Computed values

Calculations on AlGeP [P3m1] with DFT-r2SCAN yield an elastic modulus c11 of 163 GPa, an elastic modulus c12 of 48.5 GPa, an elastic modulus c13 of 37.7 GPa, an elastic modulus c33 of 174 GPa, an elastic modulus c44 of 45.7 GPa and an elastic modulus c14 of -13.5 GPa.

Calculations on erbium chromium oxide (ErCrO4) [I4_122] with r²SCAN+U and HSE06 yield an optical dielectric constant of 4.11, a lattice contribution to the permittivity ε_latt of 9.67, a refractive index n of 2.03, a birefringence Δn of 0.221, a normal-incidence reflectance below the band gap of 0.115 and an αel of 9.34 Å³ per formula unit.

With DFT-r2SCAN, we obtain for barium platinum titanium oxide (Ba4PtTi2O10) [Cmce] a Δa/a0 in percent at a ΔV/V0 of 1% of 0.28, a Δb/b (%) per 1% ΔV/V of 0.30 and a % change in c per 1% change in cell volume of 0.42.

With r²SCAN+U, we obtain for strontium vanadium fluoride (SrV2F6) [P-31m] (calculated at 300 K) a 100 × F_cubic/F_harmonic at classical thermal displacements of 23, a Γ_4ph as a percentage of Γ_total for heat-carrying phonons of 11 and a coherences' conductivity κC as a percentage of total lattice thermal conductivity of 8.